Computed values

According to r2SCAN+rVV10, neutral tantalum on the molybdenum site in MoN4Ta2W (space group P3m1) (supercell size: 32 atoms, reference: pure elements) (remark: doubtful: it includes the strain energy of another functional's geometry) has an energy of formation of -1.40 eV.
At the LDA level, a neutral carbon vacancy (site 4 of 5) in MgC5P2H16O9Cl2 (space group P-1) (supercell size: 70 atoms, reference: pure elements) (remark: doubtful: it includes the strain energy of another functional's geometry) shows an energy of formation of -0.44 eV.
At the r2SCAN+rVV10 level, a neutral phosphorus self-interstitial in ordered In0.875Al0.125P (space group Fmm2) (supercell size: 32 atoms, reference: pure elements) (remark: doubtful) shows an energy of formation of 3.55 eV.
At the PBEsol level, neutral arsenic on the rhodium site (4-fold site) in As3Rh6SbSr (space group P-6m2) (supercell size: 33 atoms, reference: pure elements) shows an energy of formation of 2.32 eV.
At the r2SCAN+rVV10 level, neutral cobalt on the iridium site in Co2IrSc4 (space group R-3m) (supercell size: 28 atoms, reference: pure elements) shows an energy of formation of 1.84 eV.
According to LDA, a neutral gallium vacancy (site 4 of 6) in As2Ga3P (space group P3m1) (supercell size: 36 atoms, reference: pure elements) (remark: doubtful: it includes the strain energy of another functional's geometry) has an energy of formation of 3.20 eV.
At the r2SCAN+D3(BJ) level, neutral selenium on the mercury site (site 3 of 3) in Cd2Hg3Se6Zn (space group P3m1) (supercell size: 36 atoms, reference: pure elements) shows an energy of formation of 1.70 eV.
At the PBEsol level, a neutral calcium vacancy in CaIr2Zn4 (space group I4/mmm) (supercell size: 28 atoms, reference: pure elements) shows an energy of formation of 1.17 eV.
At the MACE-MPA-0 (machine-learned potential) level, a neutral iron vacancy in BaC2Fe2 (space group I4/mmm) (supercell size: 25 atoms, reference: pure elements) shows an energy of formation of 2.25 eV.
At the PBEsol level, a neutral selenium vacancy (site 2 of 3) in Cd5HgSe3Te3 (space group P3m1) (supercell size: 36 atoms, reference: pure elements) shows an energy of formation of 2.80 eV.
According to PBEsol, neutral phosphorus on the tellurium site (site 2 of 2) in La4PSnTe2 (space group P2/m) (supercell size: 32 atoms, reference: pure elements) has an energy of formation of 0.28 eV.
According to MACE-MPA-0 (machine-learned potential), a neutral silicon vacancy (site 1 of 5) in ordered Sn0.0625Si0.4375Ge0.5 (space group Pmm2) (supercell size: 32 atoms, reference: pure elements) has an energy of formation of 0.85 eV.
At the PBEsol level, a neutral H interstitial in BeCd3S2Te2 (space group R3m) (32-atom cell, from the pure elements) (remark: doubtful) shows an energy of formation of 1.59 eV.
At the r2SCAN level, neutral zirconium on the hafnium site (8-fold site) in Hf2O8TiZr (space group I-4) (supercell size: 48 atoms, reference: pure elements) (remark: doubtful) shows an energy of formation of 0.12 eV.
At the r2SCAN+SOC level, a neutral magnesium self-interstitial in Ga9La3Mg2 (space group C2/m) (supercell size: 28 atoms, reference: pure elements) (remark: doubtful: it includes the strain energy of another functional's geometry) shows an energy of formation of 0.28 eV.
According to r2SCAN+SOC, a neutral Ta-on-Pt antisite in TaRu2Pt (space group P4/mmm) (32-atom cell, from the pure elements) (remark: doubtful: it includes the strain energy of another functional's geometry) has an energy of formation of 1.52 eV.
At the r2SCAN level, neutral niobium on the cobalt site in CoNb3 (space group Pm-3n) (32-atom host supercell, Nb-rich regime) shows an energy of formation of 0.63 eV.
At the PBEsol level, neutral carbon on the nitrogen site (site 2 of 3) in CHf2Mo4N5 (space group C2) (supercell size: 36 atoms, reference: pure elements) shows an energy of formation of 1.51 eV.
According to r2SCAN, a neutral sulfur vacancy (site 1 of 6) in Cd2MgS3 (space group Cm) (supercell size: 36 atoms, reference: pure elements) has an energy of formation of 4.06 eV.
At the r2SCAN+rVV10 level, a neutral sulfur vacancy in Ag2RaS4Sn (space group I222) (supercell size: 32 atoms, reference: pure elements) shows an energy of formation of 1.87 eV.
According to HSE06, neutral rhodium on the copper site (next to 8 Cu, 2 Pd and 2 Rh) in Cu6PdRh (space group P4/mmm) (supercell size: 32 atoms, reference: pure elements) (remark: doubtful: it includes the strain energy of another functional's geometry) has an energy of formation of 0.63 eV.
According to r2SCAN, a neutral N vacancy in MgLaNO (space group Pmc21) (32-atom cell, from the pure elements) has an energy of formation of 2.76 eV.
According to SevenNet-0 (machine-learned potential), a neutral cadmium vacancy (next to 3 Se and 1 Te) in Cd3Se2Te2Zn (space group R3m) (supercell size: 32 atoms, reference: pure elements) has an energy of formation of 2.11 eV.
According to MACE-MPA-0 (machine-learned potential), a neutral zinc vacancy in Rh3Zn (space group P63/mmc) (24-atom host supercell, Rh-rich regime) has an energy of formation of 1.78 eV.
At the r2SCAN+rVV10 level, a neutral cobalt vacancy in CoFe7 (space group I4/mmm) (32-atom host supercell, Co-rich regime) (remark: doubtful: it includes the strain energy of another functional's geometry) shows an energy of formation of 2.93 eV.
According to MACE-MPA-0 (machine-learned potential), a neutral platinum self-interstitial in Ga4InLa2Pt3 (space group P-4m2) (supercell size: 30 atoms, reference: pure elements) has an energy of formation of 0.41 eV.
According to LDA, a neutral germanium vacancy (site 2 of 4) in Bi3Ge4InTe10 (space group Pm) (supercell size: 36 atoms, reference: pure elements) (remark: doubtful: it includes the strain energy of another functional's geometry) has an energy of formation of 1.30 eV.
At the r2SCAN level, a neutral Cu-on-Al antisite (14-fold site) in IrCuAl2 (space group Cmme) (32-atom cell, from the pure elements) shows an energy of formation of 1.50 eV.
According to mBEEF, neutral niobium on the tantalum site in ordered Ta0.5Nb1.5C (space group Pmn21) (supercell size: 24 atoms, reference: pure elements) (remark: doubtful: it includes the strain energy of another functional's geometry) has an energy of formation of 0.09 eV.
According to PBEsol, a neutral Ga-on-Al antisite (next to 4 P) in Ga3Al3P5As (space group P2) (24-atom cell, from the pure elements) has an energy of formation of 0.34 eV.
At the r2SCAN level, a neutral nitrogen vacancy (next to 3 Mo and 3 Ti) in HfMoN4Ti2 (space group P-3m1) (supercell size: 32 atoms, reference: pure elements) shows an energy of formation of 3.30 eV.
According to MACE-MPA-0 (machine-learned potential), neutral cobalt on the iridium site in Co3IrNi4 (space group C2/m) (supercell size: 32 atoms, reference: pure elements) has an energy of formation of -0.21 eV.